Calculated properties

CrB-type ZrAl (Cmcm) by r2SCAN+rVV10 => bulk modulus 116 GPa
Pb$_2$AsI (R$\bar{3}$m, rhombohedral) by r2SCAN+rVV10 => shear modulus 21 GPa, Young's modulus 54 GPa
Zr$_4$CuAl (I422, tetragonal) by r²SCAN => volume 20 A^3/atom
CaGaGe (P6$_3$/mmc, hexagonal), wavelength: 555, thickness: 200 by PBEsol => yellowness (b*) 1, chroma in the L*a*b* color space 1, flat-surface solar absorptance 45 %, visible light transmission (VLT) at 200 nm film thickness 0.00 %, hyperbolic bandwidth 0.00 eV, ΔR between polarizations at 555 nm 9 points
CsAlF4 (P-62m), temperature: 300 by HSE06 => BTE-calculated κ$_{latt}$ in the direction of easiest heat flow at room temperature (DFT-HSE06) 3.93 W/m·K, direction-averaged LTC in the isotopically pure limit at room temperature (phonon BTE at the HSE06 level) 1.62 W/m·K, 4ph share of the total scattering rate of heat-carrying phonons at room temperature (HSE06 phonon BTE) 14.7 %, κ-weighted median phonon MFP (HSE06, BTE, 300 K) 2.8 nm, aa component of the lattice thermal conductivity tensor at room temperature (phonon Boltzmann equation, DFT-HSE06) 0.47 W/m·K, lattice contribution to the thermal conductivity along b at room temperature (Boltzmann transport, HSE06 hybrid functional) 0.47 W/m·K
BaY$_2$O$_4$ (Pnma, orthorhombic) by r2SCAN+rVV10 => splitting between the lowest and next conduction bands at the conduction band minimum 0.67 eV, minimum energy spacing between the highest and second-highest valence bands near the band edge 0.00 eV, smallest principal effective mass of holes 2.57 mₑ, hole effective mass in the heaviest direction 5.15 mₑ, depth of the highest opposite-spin valence state below the valence band maximum 0.00 eV, vertical energy spacing from the valence band edge to the next band below 0.04 eV
Bi$_6$FeNb$_3$O$_{18}$ (P1, triclinic), (100) slab by r²SCAN => specific surface energy 0.9 J/m2
Ag2HgSiTe3Se (Cm), carriers: holes, per-atom: 0.05 by PBEsol => superconducting critical temperature T$_c$ at a hole concentration of 0.05 per atom 0.0 K, anisotropic T$_c$ at a doping of 0.05 holes per atom 0.1 K, e-ph coupling parameter with 0.05 electrons removed per atom 0.36, logarithmically averaged phonon frequency ω$_{ln}$ for hole doping of 0.05 per atom 4.8 meV
LuMn$_6$AlGe$_5$ (P6mm, hexagonal) by r²SCAN => bulk modulus 130 GPa
LaAuO3 (P21/c) by HSE06 => computed E$_g$ (direct) 3.62 eV, computed E$_g$ (with SOC) 3.58 eV
Ac3AlSe6 (Cmc21) by r2SCAN+rVV10 => lattice thermal conductivity along the most conductive direction at room temperature (BTE, r2SCAN) 2.04 W/m·K
orthorhombic Ca$_2$Si (Pnma, orthorhombic) by HSE06+D3 => volume 26 A^3/atom
BiMoO$_4$ (P$\bar{1}$, triclinic) by r²SCAN => shear modulus 47 GPa, Young's modulus 117 GPa
Cs2In2(Te4O10)(TeO3)2 (P-1) by r²SCAN => bulk modulus 33 GPa
double perovskite Ba2MgWO6 (Fm-3m) by r2SCAN+rVV10 => net spin moment 0.0 μB/atom
Mn$_3$FeS$_6$ (R$\bar{3}$, rhombohedral) by HSE06 => computed bandgap 0.0 eV
Mn2Fe3 (C2/c) by r2SCAN+DMFT at 600 K with a fixed double counting, paramagnetic, with an assumed rate for phonons => DMFT resistivity at 600 K 99 μΩ·cm, paramagnetic DMFT Seebeck coefficient at 600 K -1 uV/K
wolframite-type MnMoO$_4$ (P2/c, monoclinic) by Boltzmann equation in r2SCAN+U (remark: without scattering by spins) => κ$_L$,max/κ$_L$,min at room temperature from the r²SCAN+U phonon BTE 2.62, smallest principal value of the lattice thermal conductivity tensor at room temperature from the Boltzmann transport equation with r²SCAN+U 2.72 W/m·K, average lattice thermal conductivity at room temperature (r2SCAN+U) 4.76 W/m·K
ZnMn$_2$O$_4$ (I4$_1$/amd, tetragonal) by r2SCAN+U => lowest optical phonon frequency at Γ 128 1/cm
Li$_3$SbO$_4$ (P2/c, monoclinic) by r²SCAN => bulk modulus 98 GPa
Lu$_2$HgO$_4$ (C2/m, monoclinic) by r²SCAN => volume 14 A^3/atom
ZrSnO$_4$ (Cmmm, orthorhombic) by first-order quasi-harmonic phonons in HSE06 (with r2SCAN's k-mesh correction) => mean atomic volume at room temperature from the HSE06 hybrid functional with lattice vibrations included 12.51 A^3/atom, absolute ratio of negative- to positive-Grüneisen mode contributions to thermal expansion at room temperature (HSE06) 17 %
VBO$_4$ (I$\bar{4}$, tetragonal) by r2SCAN+rVV10 => net spin moment 0.0 μB/atom
Y$_3$ZrPd$_{12}$ (P4/mmm, tetragonal) by Meep, on r2SCAN => wire-grid polarizer extinction ratio at 248 nm 27.4 dB, 248 nm transmittance as a wire-grid polarizer 50 %
MnGa4 (Im-3m), (321) surface by r²SCAN => vacuum work function 4.3 eV
SrCa$_4$(PO$_4$)$_3$F (P6$_3$, hexagonal) by r²SCAN => net spin moment 0.0 μB/atom
Mn6FeCo5 (Immm) by r2SCAN, with independent particles => film k at 193 nm 1.92, refractive index n of the film at 193 nm 1.01, thickness needed to block 193 nm light to OD 3 59 nm
MgHgTe$_2$ (I$\bar{4}$2d, tetragonal), temperature: 300 by r²SCAN => lattice thermal conductivity along the most conductive direction at room temperature (BTE, r2SCAN) 0.80 W/m·K, κ$_L$ (avg., isotopically pure, 300 K, r2SCAN-BTE) 0.80 W/m·K, relative weight of four-phonon processes in the scattering of heat-conducting phonons at room temperature (r2SCAN Boltzmann transport) 31.0 %, r2SCAN BTE mean free path Λ$_{50}$ at 50% thermal conductivity accumulation at room temperature 48.3 nm, r2SCAN phonon thermal conductivity in the a direction at room temperature from Boltzmann transport theory 0.79 W/m·K, b-axis κ$_l$ at room temperature obtained by solving the BTE with the r²SCAN functional 0.79 W/m·K
SrNb$_2$O$_4$ (Pbcm, orthorhombic) by TASK => computed direct–fundamental bandgap difference (TASK) 0.05 eV
RbPbIO6 (P6322) by HSE06 => heat of formation -0.7 eV per atom
Ba$_3$ZnO$_4$ (R$\bar{3}$c, rhombohedral) by r2SCAN+rVV10 => r2SCAN phonon thermal conductivity in the a direction at room temperature from Boltzmann transport theory 2.25 W/m·K, b-axis κ$_l$ at room temperature obtained by solving the BTE with the r²SCAN functional 2.25 W/m·K, κ$_L$ along c at room temperature (r2SCAN-BTE) 2.21 W/m·K, r2SCAN BTE mean free path Λ$_{50}$ at 50% thermal conductivity accumulation at room temperature 15.8 nm, κ$_L$ (avg., isotopically pure, 300 K, r2SCAN-BTE) 2.24 W/m·K, relative weight of four-phonon processes in the scattering of heat-conducting phonons at room temperature (r2SCAN Boltzmann transport) 8.0 %
Cd$_5$SeS$_4$ (P2$_1$, monoclinic), start: r²SCAN, carriers: electrons by G0W0@r2SCAN, with spin-orbit coupling where it matters, averaged at 300 K, over all directions => average electron effective mass m$_e$* from G0W0 0.159 mₑ